Calculated properties

compound  symmetry  case  functional  remark  net magnetic moment μ [μ_B/atom]  measured
Hf₂TiMoSi₂  P2₁/m, No. 11  -  PBE  -  0.09  -
NaFeHf2O6  Amm2  -  PBEsol  not the ground state  0.50  -
GdRu₄Ga₈  I4/mmm, No. 139  +3% biaxial strain parallel to (001)  LDA (VWN)  -  0.48  -
CoCu  P3m1  -1% biaxial strain in the (0001) plane  AM05  -  0.79  -
CrZn₃As₂Cl₂  Cmm2, No. 35  +4.5% [010]/[001] shear strain  PW91  -  0.50  -
YFeO3  P63/mmc  +3% biaxial strain in the (0001) plane  LDA  not the ground state  0.67  -
SrMnSi₂  I4/mmm, No. 139  -  LDA  -  0.48  -
Ba₂HfRuO₆  Fm-3m, No. 225  -0.75% [001] uniaxial strain  r2SCAN  -  0.20  -
FeCoMnNi  Pmmm, No. 47  +2% [100] uniaxial strain  revTPSS  -  1.20  unstrained FeCoMnNi (fcc, Fm-3m): saturation moment per atom 0.19 μB (as-cast, not at 0 K)
CrVO4-type VPO₄  Cmcm, No. 63  -  PBE  not the ground state  0.33  -
MgHg₂CoO₄  Cm, No. 8  lattice fixed to that of MgCd₂CoO₄  optB88-vdW  -  0.00  -
V₂Sn₂S₇Se  P3m1, No. 156  -  r2SCAN  -  0.18  -
TiVO₄  I-4m2, No. 119  +3.6% [001] uniaxial strain  LDA  -  0.16  -
Na₂MnF₄  I4/mmm, No. 139  -  PBEsol  -  0.00  -
NbWV₂O₈  P2/m, No. 10  -  PBE  -  0.34  -
Sr₃Mn₂O₇  I4/mmm, No. 139  -  revPBE  -  0.50  -